Computed values

When I6ScY (C2, #5) is calculated with r²SCAN+rVV10, the computed least direct gap with spin-orbit coupling is 2.31 eV.

We ran DFT (r2SCAN) on AgBi3Cl2O4 (Amm2, #38) and found that its computed least direct gap with spin-orbit coupling is 1.86 eV.

We ran r²SCAN+rVV10 on Cs2Sr2USe6 (C2/m) and found that its computed least direct gap with spin-orbit coupling is 0.85 eV.

We ran r²SCAN+rVV10 on C4H8I2N4Zn (P2_1/c, #14) and found that its computed least direct gap with spin-orbit coupling is 4.03 eV.

When Tl2(SH)Cl (P21/m) is calculated with r²SCAN+rVV10, the computed least direct gap with spin-orbit coupling is 1.88 eV.

We ran r²SCAN+rVV10 on BrCd3I2P (Pm, #6) and found that its computed least direct gap with spin-orbit coupling is 1.64 eV.

We ran r²SCAN+rVV10 on As2CsLiSn (C2/m, #12) and found that its computed least direct gap with spin-orbit coupling is 0.40 eV.

When potassium tetraiodopalladate (K2PdI4) (I4/mmm, #139) is calculated with r²SCAN+rVV10, the computed least direct gap with spin-orbit coupling is 1.12 eV.

We ran r²SCAN+rVV10 on Br8OPa2 (Immm, #71) and found that its computed least direct gap with spin-orbit coupling is 1.97 eV.

When ordered Cs1.5K0.5TeO3 (P-3m1, #164) is calculated with r²SCAN+rVV10, the computed least direct gap with spin-orbit coupling is 3.80 eV.

We ran DFT (r2SCAN) on Bi2CaO5 (C2/c, #15) and found that its computed least direct gap with spin-orbit coupling is 0.33 eV.

When Ca2N3Ta (Cmc2_1, #36) is calculated with DFT (r2SCAN), the computed least direct gap with spin-orbit coupling is 1.60 eV.

When InSe3Sn (P-31m, #162) is calculated with r²SCAN+rVV10, the computed least direct gap with spin-orbit coupling is 0.83 eV.

We ran r²SCAN+rVV10 on F2OSn2 (C2/m, #12) and found that its computed least direct gap with spin-orbit coupling is 2.83 eV.

We ran DFT (r2SCAN) on AuF6P (Fm-3m, #225) and found that its computed least direct gap with spin-orbit coupling is 1.47 eV.

We ran DFT (r2SCAN) on N4SrWZn2 (I-42m, #121) and found that its computed least direct gap with spin-orbit coupling is 2.37 eV.

When RbMoO3(IO3) (Pna21) is measured, the band gap is 3.1 eV (approximate). We ran DFT (r2SCAN) on rubidium molybdenyl iodate (RbMoO3(IO3)) (Pna2_1, #33) and found that its computed least direct gap with spin-orbit coupling is 2.83 eV.

We ran r²SCAN+rVV10 on Br8Li2PbTh (P-1, #2) and found that its computed least direct gap with spin-orbit coupling is 3.32 eV.

When BiLuO8V2 (I-4m2, #119) is calculated with DFT (r2SCAN), the computed least direct gap with spin-orbit coupling is 3.00 eV.

When LiScHfO4 (Imma) is calculated with DFT (r2SCAN), the computed least direct gap with spin-orbit coupling is 4.26 eV.

We ran DFT (r2SCAN) on NaS6Ta (Cc, #9) and found that its computed least direct gap with spin-orbit coupling is 2.16 eV.

When AcC2NaO6 (Pmc2_1, #26) is calculated with DFT (r2SCAN), the computed least direct gap with spin-orbit coupling is 5.52 eV.

We ran DFT (r2SCAN) on HfO6PbU (P-31c, #163) and found that its computed least direct gap with spin-orbit coupling is 1.62 eV.

When CK5O3Se3Tl (P-1, #2) is calculated with DFT (r2SCAN), the computed least direct gap with spin-orbit coupling is 1.94 eV.

We ran r²SCAN+rVV10 on Ca2PoI2 (P-3m1) and found that its computed least direct gap with spin-orbit coupling is 2.83 eV.

We ran r²SCAN+rVV10 on Ba3BiP (Pnma, #62) and found that its computed least direct gap with spin-orbit coupling is 0.91 eV.

We ran r²SCAN+rVV10 on TlPO2F2 (Cmcm) and found that its computed least direct gap with spin-orbit coupling is 4.27 eV.

We ran r²SCAN+rVV10 on Br5I2Mg2Rb3 (I4/mmm, #139) and found that its computed least direct gap with spin-orbit coupling is 3.52 eV.

We ran DFT (r2SCAN) on H3ILi4O3 (P2_1/m, #11) and found that its computed least direct gap with spin-orbit coupling is 4.75 eV.

When BiMg2O6Sb (R3, #146) is calculated with DFT (r2SCAN), the computed least direct gap with spin-orbit coupling is 2.80 eV.

When AsAuCsS3 (C2/m, #12) is calculated with r²SCAN+rVV10, the computed least direct gap with spin-orbit coupling is 1.29 eV.

We ran r²SCAN+rVV10 on Cl6GaIr (C2, #5) and found that its computed least direct gap with spin-orbit coupling is 2.53 eV.